According to HSE, BaCdO2 [Pnma] has a calculated lowest direct bandgap of 2.37 eV. According to r²SCAN, Cu1 Ga1 Hg2 Se4(0 0 1) surface [I-42m, no. 121] has an IP of 4.99 eV. According to r²SCAN, Ir1 Zr1(0 1 0) surface [Cmcm, no. 63] has a γ_surf of 1.80 J/m². According to r²SCAN, Ac1 Au3 Zn2 [Cmcm, no. 63] has an enthalpy of formation of -0.61 eV atom⁻¹. At the r²SCAN level, Ca1 F6 Zn2 [P-31m, no. 162] shows a magnetic moment per atom of 0.00 Bohr magnetons per atom. According to r²SCAN, As3 S1 Sc4 [R-3m, no. 166] has an enthalpy of formation of -1.74 eV atom⁻¹. At the r²SCAN level, Mg1 Na2 O4 Si1 [Pc, no. 7] shows a mass density of 2.68 g/cc, an energy above the lowest-energy combination of other phases of -9 meV per atom and a cohesive energy (E_coh) of 5.16 eV atom⁻¹. At the r2SCAN+rVV10 level, Cs1 I7 La2 [Cmmm, no. 65] shows a volume of 50.2 Å^3/atom.